G₀W₀@HSE06 gives elpasolite Cs2NaLuCl6 in Fm-3m (start: HSE06) a minimum direct G0W0 band gap (HSE06 starting point) of 8.77 eV and a G0W0 offset of the lowest direct gap above the band gap (HSE06 starting point) of 0.00 eV.
G₀W₀@HSE06 gives TlInCl2 in #11 (start: HSE06) a minimum direct G0W0 band gap (HSE06 starting point) of 3.33 eV and a G0W0 offset of the lowest direct gap above the band gap (HSE06 starting point) of 0.33 eV.
G₀W₀@HSE06 gives Mg2CoH5 in I4mm (start: HSE06) a minimum direct G0W0 band gap (HSE06 starting point) of 2.87 eV and a G0W0 offset of the lowest direct gap above the band gap (HSE06 starting point) of 1.39 eV.
G₀W₀@HSE06 predicts that half-Heusler LiMgBi (start: HSE06) has a minimum direct G0W0 band gap (HSE06 starting point) of 1.51 eV and a G0W0 offset of the lowest direct gap above the band gap (HSE06 starting point) of 0.00 eV. Experiment gives it a band gap of 0.4 eV (antifluorite type).
G₀W₀@HSE06 predicts that KSrAs in P4/nmm (start: HSE06) has a minimum direct G0W0 band gap (HSE06 starting point) of 2.30 eV and a G0W0 offset of the lowest direct gap above the band gap (HSE06 starting point) of 0.15 eV.
G₀W₀@HSE06 gives TlAg5Se3 in #125 (start: HSE06) a minimum direct G0W0 band gap (HSE06 starting point) of 0.69 eV and a G0W0 offset of the lowest direct gap above the band gap (HSE06 starting point) of 0.24 eV.
G₀W₀@HSE06 predicts that Bi4TaO8Cl in #123 has a minimum direct G0W0 band gap (HSE06 starting point) of 3.27 eV and a G0W0 offset of the lowest direct gap above the band gap (HSE06 starting point) of 0.43 eV.
G₀W₀@HSE06 predicts that BaZnAsF in P4/nmm (start: HSE06) has a minimum direct G0W0 band gap (HSE06 starting point) of 1.57 eV and a G0W0 offset of the lowest direct gap above the band gap (HSE06 starting point) of 0.00 eV.
G₀W₀@HSE06 predicts that BaBiF6 in #2 has a minimum direct G0W0 band gap (HSE06 starting point) of 4.82 eV and a G0W0 offset of the lowest direct gap above the band gap (HSE06 starting point) of 0.34 eV.
G₀W₀@HSE06 gives Ba2O(O2) in #123 a minimum direct G0W0 band gap (HSE06 starting point) of 3.77 eV and a G0W0 offset of the lowest direct gap above the band gap (HSE06 starting point) of 0.31 eV.
G₀W₀@HSE06 gives ThZrCl8 in I-4 (start: HSE06) a minimum direct G0W0 band gap (HSE06 starting point) of 5.31 eV and a G0W0 offset of the lowest direct gap above the band gap (HSE06 starting point) of 0.20 eV.
G₀W₀@HSE06 gives Rb2PdH2 in #139 a minimum direct G0W0 band gap (HSE06 starting point) of 2.81 eV and a G0W0 offset of the lowest direct gap above the band gap (HSE06 starting point) of 0.32 eV.
G₀W₀@HSE06 predicts that AuInTe2 in #72 (start: HSE06) has a minimum direct G0W0 band gap (HSE06 starting point) of 1.64 eV and a G0W0 offset of the lowest direct gap above the band gap (HSE06 starting point) of 0.00 eV.
G₀W₀@HSE06 predicts that Rb7Br9 in #10 (start: HSE06) has a minimum direct G0W0 band gap (HSE06 starting point) of 4.92 eV and a G0W0 offset of the lowest direct gap above the band gap (HSE06 starting point) of 0.13 eV.
G₀W₀@HSE06 predicts that cotunnite-type barium dihydride has a minimum direct G0W0 band gap (HSE06 starting point) of 5.69 eV and a G0W0 offset of the lowest direct gap above the band gap (HSE06 starting point) of 0.60 eV.
G₀W₀@HSE06 predicts that Li9(CN2)4(N3) in #82 has a minimum direct G0W0 band gap (HSE06 starting point) of 6.98 eV and a G0W0 offset of the lowest direct gap above the band gap (HSE06 starting point) of 0.00 eV.
G₀W₀@HSE06 predicts that LiScCuGa in F-43m (start: HSE06) has a minimum direct G0W0 band gap (HSE06 starting point) of 0.87 eV and a G0W0 offset of the lowest direct gap above the band gap (HSE06 starting point) of 0.70 eV.
G₀W₀@HSE06 predicts that RbMnO4 in I41/a (start: HSE06) has a minimum direct G0W0 band gap (HSE06 starting point) of 5.20 eV and a G0W0 offset of the lowest direct gap above the band gap (HSE06 starting point) of 0.00 eV.